## sodium tetraselenophosphate (Na₃PSe₄) (P4̄2₁c), (100) surface, 11.1 Å film
MS2 results
remark: doubtful: it includes the strain energy of another functional's geometry
surface energy: 0.27 J/m2

## ordered Ga₀.₇₅Al₀.₂₅As₀.₅Sb₀.₅ (P3m1), (112̄0) surface, 10.5 Å film
PBE+D3 results
remark: doubtful: it includes the strain energy of another functional's geometry
surface energy: 0.60 J/m2

## InGa2AlP4 (Cm), (010) surface, 9.9 Å film
DFT-PBE results
surface energy: 0.70 J/m2

## ordered Ge₀.₅Si₀.₅O₂ (Cmmm), (100) surface, 12.3 Å film
PBE+D3(BJ) results
remark: doubtful: it includes the strain energy of another functional's geometry
surface energy: 1.40 J/m2

## TiTa2 (P-3m1), (0001) surface, 5.7 Å film
SevenNet-0 (machine-learned potential) results
surface energy: 2.61 J/m2

## tungsten (W) (Im3̄m), (111) surface, 10.9 Å film
EAM (force field) results
surface energy: 2.96 J/m2
expt.: W (bcc, Im-3m): mean surface energy 2.8 J/m²

## L12 trinickel silicide, (111) surface, 8.1 Å film
PET-MAD-S 1.6 (machine-learned potential) results
surface energy: 2.14 J/m2

## SC16 gallium arsenide, (001) surface, 10.6 Å film
DFT-PBE results
surface energy: 0.40 J/m2
expt.: GaAs (F-43m): surface energy 0.76 J/m² (single crystal, (110) face, double cantilever beam)

## Sn2Si3C2Ge3 (Cm), (010) surface, 7.5 Å film
DFT-r2SCAN results
remark: doubtful: it includes the strain energy of another functional's geometry
surface energy: 0.95 J/m2

## AsBBiIn (R3m), (112̄0) surface, 6.2 Å film
DFT-r2SCAN results
remark: doubtful: it includes the strain energy of another functional's geometry
surface energy: 0.53 J/m2

## Fe₃Ni₂ (Immm), (001) surface, 6.7 Å film
vdW-DF-cx results
remark: doubtful: it includes the strain energy of another functional's geometry
surface energy: 3.08 J/m2

## Ni2AgSn (Fm-3m), (110) surface, 6.5 Å film
PET-MAD-S 1.6 (machine-learned potential) results
surface energy: 1.24 J/m2